Sr2MgB2O6 (C2/m) (+1.5% biaxial strain in the (010) plane) was studied in MACE-MPA-0 (machine-learned potential), where its strain energy Es equals 3.158 meV per atom and its mean in-plane stress σ∥ (positive = tensile) equals 2.712 GPa.

PtNi3GeSi3 (Pm) (+2% uniaxial strain along [100], other dimensions held) was studied in MACE-MPA-0 (machine-learned potential), where its strain energy Es equals 3.963 meV per atom and its uniaxial tensile stress (negative in compression) equals 4.634 GPa.

WZrS4 (P-6m2) (+1.5% biaxial strain in the (0001) plane) was studied in PBE+D3(BJ), where its strain energy Es equals 6.588 meV per atom and its mean in-plane stress σ∥ (positive = tensile) equals 3.498 GPa.

Within DFT (PBEsol), ordered In0.5Al1.5O3 (R3) (+3% biaxial strain in the (11-20) plane, other dimensions held) is found to have a strain energy Es of 23.43 meV per atom and a mean in-plane stress σ∥ (positive = tensile) of 12.79 GPa.

LaAlSi (I41md) (-1.2% biaxial strain in the (001) plane) was studied in DFT-LDA, where its strain energy Es equals 3.307 meV per atom and its mean in-plane stress σ∥ (positive = tensile) equals -2.095 GPa.

Within DFT (PBE), GeSiN2O (Cm) (-1.5% uniaxial strain along [100], other dimensions held) is found to have a strain energy Es of 2.063 meV per atom and a uniaxial tensile stress (negative in compression) of -3.075 GPa.

Within PET-MAD-S 1.6 (machine-learned potential), Zr3Mo2N5 (R-3m) (-0.5% biaxial strain in the (0001) plane) is found to have a strain energy Es of 0.722 meV per atom and a mean in-plane stress σ∥ (positive = tensile) of -2.018 GPa.

Within DFT (PBEsol), Sn2GeSiO8 (Cmm2) (-4.5% uniaxial strain along [001]) is found to have a strain energy Es of 29.31 meV per atom and a uniaxial tensile stress (negative in compression) of -20.60 GPa.

titanium aluminide (P-6m2) (+2% biaxial strain in the (0001) plane, other dimensions held) was studied in EAM (force field), where its strain energy Es equals 9.392 meV per atom and its mean in-plane stress σ∥ (positive = tensile) equals 4.282 GPa.

alpha-quartz germania (P3121) (+2.4% biaxial strain in the (0001) plane, other dimensions held) was studied in PET-MAD-S 1.6+D3(BJ) (machine-learned potential), where its strain energy Es equals 3.848 meV per atom and its mean in-plane stress σ∥ (positive = tensile) equals 1.841 GPa.

boron nitride (Fmm2) (-2.4% biaxial strain in the (010) plane) was studied in rev-vdW-DF2, where its strain energy Es equals 37.32 meV per atom and its mean in-plane stress σ∥ (positive = tensile) equals -29.17 GPa.

ordered Sn1.5Ge0.5C (P63mc) (+3% biaxial strain in the (11-20) plane) was studied in PET-OMAD-S (machine-learned potential), where its strain energy Es equals 14.72 meV per atom and its mean in-plane stress σ∥ (positive = tensile) equals 3.912 GPa.